YScCu2O2S2 [P4mm]; r²SCAN+D3(BJ)-ATM; me*: 1.95 m_e
HgPbS2 [Pmc21]; HSE03; me*: 0.50 m_e
CdBeSSe [Pmm2]; r²SCAN+rVV10; me*: 0.21 m_e
Ga7P4As3 [R3m]; PBEsol; me*: 0.08 m_e
Bi2CaSrBa2Br2 [R3m]; PBEsol; me*: 0.21 m_e
Ba2SbCl [R-3m]; PBEsol; me*: 0.39 m_e
HfAg2BaSe4 [I222]; PBEsol (remark: doubtful); me*: 0.60 m_e
Hg2Cd2Se2TeS [P1]; r2SCAN (remark: doubtful: the gap is so narrow that the bands may be inverted); me*: 0.03 m_e
Rb2Sb2STe3 [P1]; PBEsol; me*: 0.51 m_e
SrBa2As2O8 [R-3m]; vdW-DF3-opt2; me*: 0.42 m_e
Ag2SrTe2 [P-3m1]; mBEEF; me*: 0.14 m_e
AgCuZnSiS4 [I-4]; r2SCAN; me*: 0.23 m_e
Mg2RbBO3Br2 [R32]; r2SCAN; me*: 0.45 m_e
HgRbCsGeSe4 [I-4]; r2SCAN; me*: 0.36 m_e
AgFr2AsCl6 [Fm-3m]; PBEsol; me*: 0.33 m_e
TiCd2Se2S2 [Fmm2]; LDA; me*: 0.62 m_e
Al2AsBi [C222]; PBEsol; me*: 0.04 m_e
Ba2Au2Na2TeSe3 [P1]; PBEsol; me*: 0.47 m_e
LiBS2 (lithium metathioborate) [I-42d]; HSE06; me*: 0.40 m_e
Al3GaIn3As7 [R3m]; r2SCAN; me*: 0.08 m_e
YSeF [P-6m2]; LDA; me*: 0.25 m_e
AuRbClF2 [C2/m]; MGGAC (remark: doubtful); me*: 5.25 m_e
Rb2LaYTe4 [P2/m]; LDA (remark: doubtful); me*: 0.45 m_e
Zn3SnTe4 [I-42m]; r2SCAN; me*: 0.23 m_e
Li2BaCaP2 [P-3m1]; r2SCAN; me*: 0.49 m_e
SnTiPb2O6 [P4mm]; WC; me*: 0.76 m_e
Pb6S2Te3Se [Cm]; PBEsol (remark: doubtful); me*: 0.12 m_e
NaLaAuBi [F-43m]; MGGAC (remark: doubtful); me*: 0.16 m_e
MgSiAs2 (magnesium silicon arsenide) [Cm]; HSE06; me*: 0.28 m_e
Na3Ba3P2Sb [P-62m]; PBEsol; me*: 0.31 m_e
SnCdNa2Se2S2 [C2]; PBEsol; me*: 0.25 m_e
CdNaRbS2 [I-4m2]; TASK; me*: 0.37 m_e